DFT results

Al₆InSb₇ (R3m) was studied in PET-OMat-S+D3(BJ) (machine-learned potential), where its C44 equals 23.22 GPa, its polycrystalline Poisson's ratio ν (Hill average) equals 0.285, its theoretical Vickers hardness (H_v, empirical model) equals 3.932 GPa, its longitudinal wave speed c_L in a polycrystal equals 4.401 km/s, its S-wave velocity of the polycrystalline material equals 2.412 km/s and its θ_D^el equals 257.9 K. Within PET-OMat-S (machine-learned potential), In₅N₃Sb₂ (R3̄m) is found to have a C44 of 11.95 GPa, a polycrystalline Poisson's ratio ν (Hill average) of 0.356, a longitudinal wave speed c_L in a polycrystal of 3.631 km/s, a S-wave velocity of the polycrystalline material of 1.717 km/s and a θ_D^el of 215.8 K. Ti2TaAl3 (P-3m1) was studied in PET-OMAD-S (machine-learned potential), where its C44 equals 47.32 GPa, its polycrystalline Poisson's ratio ν (Hill average) equals 0.289, its longitudinal wave speed c_L in a polycrystal equals 5.680 km/s, its S-wave velocity of the polycrystalline material equals 3.096 km/s and its θ_D^el equals 407.8 K. Within SevenNet-l3i5 (machine-learned potential), Na3ZnF6 (R3) is found to have a C44 of 17.09 GPa, a polycrystalline Poisson's ratio ν (Hill average) of 0.341, a longitudinal wave speed c_L in a polycrystal of 4.554 km/s, a S-wave velocity of the polycrystalline material of 2.236 km/s and a θ_D^el of 312.8 K.